Computed values

Formula, System, Theory, Remark, Vertical level above valence band of Al0.25Ga0.75N (charge 0 to +1) [eV], Relaxation energy after the vertical transition (charge 0 to +1) [eV], Mass-weighted displacement ΔQ between the charge states (+1/0) [amu^½ Å]
N on O's site near the interface of SiO2 on the polar faces of Al0.25Ga0.75N, "2.5 Å into the amorphous SiO2 from interface 2, the N face, (000-1), of Al0.25Ga0.75N against SiO2, at a site bonded to 2 Si", HSE06, one site in one model; this method missed its lab check; includes rebonding, 0.01, 1.37, 9.7